When τ-AlMn is calculated with r²SCAN, the magnetic moment per atom is 1.54 μB/atom.

When SnC in P63mc is calculated with HSE06@PBE, the computed electronic band gap is 1.60 eV.